Simulation summary

1. KPO3NH3 (010) surface (P21/c), top layer 3 O, then PH3: r²SCAN outward displacement of the outermost O atoms relative to the slab centre -0.23 Å
2. YPtP (10-10) surface (P-6m2), top layer Y, then Pt: r²SCAN workfunction 3.08 eV
3. Zr5MnSb3 (0001) surface (P-62m), top layer half a layer of Zr, then Mn and, on the other side, top layer half a layer of Zr, then Zr3Sb3: r²SCAN mean specific surface energy 1.35 J m⁻², average isotropic surface stress (positive = tensile) 2.1 N/m
4. hafnon (HfSiO4), Si–Ti complex (Si_Hf–Ti_Hf): r²SCAN (remark: Si_Hf–Ti_Hf(-4) may not be converged) (-4/-3) level relative to the valence band maximum 5.84 eV
5. InGaZnO4 (P2/m), Ga–N complex (Ga_Zn–N_O), ordered alloy phase: HSE (remark: Ga_Zn–N_O(+4) may not be converged; the host may rearrange around N_O(+3); N_O(+3) may not be converged) complex binding energy (Ga_Zn (q = +1) + N_O (q = +3) -> (Ga_Zn–N_O) (q = +4), isolated defects minus complex) -1.26 eV
6. antipolar orthorhombic ZrO2 (121) surface, top layer O, then 4 O, from the bulk band edges: HSE electron affinity χ 2.75 eV [experiment: ZrO2 (phase not stated): electron affinity 2.4 eV]
7. CdS0.743Te0.257 (F-43m), randomly mixed alloy: r2SCAN+rVV10 E_mix 21.0 meV/atom, regular solution parameter Ω 0.220 eV per shared site, calculated density 5.16 g/cm^3, unit-cell volume increase over the Vegard value -0.5 %
8. WMoS4 (Amm2), neutral missing Mo atom, molybdenum-rich environment: r2SCAN+rVV10 formation energy before geometry optimization 7.39 eV, change in total magnetic moment 0.0 Bohr magnetons